First-principles data

r2SCAN+U+rVV10 run on K2AgCrCl6 (potassium silver chromium chloride) in P-3m1 finished: crystallographic density Dx = 2.85 g cm⁻³, signed distance to the hull of all other phases (positive above) = 26 meV per atom
r²SCAN run on Ca2Fe2O5 in Pmc21 finished: crystallographic density Dx = 3.98 g cm⁻³, signed distance to the hull of all other phases (positive above) = 14 meV per atom, E_coh per atom = 5.49 eV per atom [experiment: Ca2Fe2O5 (orthorhombic, Pnma): density = 4026 kg/m³ (X-ray density)]
r²SCAN run on VPtSi (vanadium platinum silicide) in Pnma finished: crystallographic density Dx = 10.53 g cm⁻³, signed distance to the hull of all other phases (positive above) = -97 meV per atom, E_coh per atom = 5.79 eV per atom
PBE run on EuMoO3 (europium molybdenum oxide) in Pm-3m finished: crystallographic density Dx = 7.73 g cm⁻³, E_coh per atom = 5.86 eV per atom, DOS at EF = 0.59 per eV per atom